Computed values

## Mg4NAsCl2 (#119)
PET-OMAD-S (machine-learned potential) results
formation enthalpy: -1.0 eV/atom

## Pb2BiTaO6 (P4/mmm)
AM05 results
remark: doubtful: it includes the strain energy of another functional's geometry
formation enthalpy: -1.5 eV/atom

## ordered In0.75Ga0.25As0.5Sb0.5 (#115)
PBEsol+D3 results
formation enthalpy: -0.1 eV/atom

## indium gallium aluminum nitride (InGa3Al2N6) (#8)
LDA results
remark: doubtful: it includes the strain energy of another functional's geometry
formation enthalpy: -0.9 eV/atom

## Sr2HfFeO6 (Fm-3m)
LAK results
formation enthalpy: -2.9 eV/atom

## TlGaTe2 (P4/mmm)
r²SCAN results
remark: doubtful: it includes the strain energy of another functional's geometry
formation enthalpy: 0.0 eV/atom

## ordered GeS0.5Se1.5 (#5)
SevenNet-0 (machine-learned potential) results
formation enthalpy: -0.3 eV/atom

## magnesium iron nickel boride (MgFeNi2B2) (#21)
GGA-PBE results
formation enthalpy: -0.3 eV/atom